Calculated properties

HSE predicts that Co on Hf's site in monoclinic HfO2 (P21/c) (net spin 4 μB at charge +1 and 5 μB at charge 0, in a metastable form at charge +1) (remark: the same atoms are lower as another defect; may be a broken-symmetry spin state; from an extrapolated curve; such values missed their lab check) has a reorganisation energy λ for q = +1, starting at the q = 0 equilibrium geometry of 0.93 eV and a Huang–Rhys factor on the q = +1 potential energy surface, starting from the q = 0 structure of 30.

HISS predicts that an interstitial yttrium atom (Yᵢ) in Si (total magnetic moment 1 μB for q = +2 and 2 μB for q = +1) (remark: the spin is unsure; such values missed their lab check) has a reorganisation energy λ for q = +2, starting at the q = +1 equilibrium geometry of 0.07 eV, a Huang–Rhys factor on the q = +2 potential energy surface, starting from the q = +1 structure of 2.6, an effective phonon frequency ħΩ for charge state +2 in the +2/+1 configuration coordinate diagram of 28 meV, a reorganisation energy λ for q = +1, starting at the q = +2 equilibrium geometry of 0.07 eV, a Huang–Rhys factor on the q = +1 potential energy surface, starting from the q = +2 structure of 2.4 and an effective phonon frequency ħΩ for charge state +1 in the +2/+1 configuration coordinate diagram of 27 meV.

DD-r2SCAN gives silicon-site iridium (IrSi) in α-quartz SiO₂ (total magnetic moment 1 μB for q = +2 and 0 μB for q = +1) (remark: such values missed their lab check) a reorganisation energy λ for q = +2, starting at the q = +1 equilibrium geometry of 1.16 eV, a Huang–Rhys factor on the q = +2 potential energy surface, starting from the q = +1 structure of 42, an effective phonon frequency ħΩ for charge state +2 in the +2/+1 configuration coordinate diagram of 21 meV, a reorganisation energy λ for q = +1, starting at the q = +2 equilibrium geometry of 1.29 eV, a Huang–Rhys factor on the q = +1 potential energy surface, starting from the q = +2 structure of 38 and an effective phonon frequency ħΩ for charge state +1 in the +2/+1 configuration coordinate diagram of 27 meV.

DD-r2SCAN predicts that the vacancy-vacancy pair (VN–VSi) in beta-Si₃N₄ (3-fold Si-coordinated N site, mean distance 1.73 Å, total magnetic moment 2 μB for q = +1 and 1 μB for q = 0) (remark: such values missed their lab check) has a reorganisation energy λ for q = +1, starting at the q = 0 equilibrium geometry of 0.88 eV, a Huang–Rhys factor on the q = +1 potential energy surface, starting from the q = 0 structure of 13, an effective phonon frequency ħΩ for charge state +1 in the +1/0 configuration coordinate diagram of 58 meV, a reorganisation energy λ for q = 0, starting at the q = +1 equilibrium geometry of 0.98 eV, a Huang–Rhys factor on the q = 0 potential energy surface, starting from the q = +1 structure of 15 and an effective phonon frequency ħΩ for charge state 0 in the +1/0 configuration coordinate diagram of 57 meV.

HSE gives an interstitial tantalum atom (Taᵢ) in 4H-SiC (total magnetic moment 1 μB for q = +4 and 0 μB for q = +3) (remark: the same atoms are lower as another defect; an unsure charge correction; such values missed their lab check) a reorganisation energy λ for q = +4, starting at the q = +3 equilibrium geometry of 0.43 eV, a Huang–Rhys factor on the q = +4 potential energy surface, starting from the q = +3 structure of 16, an effective phonon frequency ħΩ for charge state +4 in the +4/+3 configuration coordinate diagram of 22 meV, a reorganisation energy λ for q = +3, starting at the q = +4 equilibrium geometry of 0.49 eV, a Huang–Rhys factor on the q = +3 potential energy surface, starting from the q = +4 structure of 17 and an effective phonon frequency ħΩ for charge state +3 in the +4/+3 configuration coordinate diagram of 24 meV.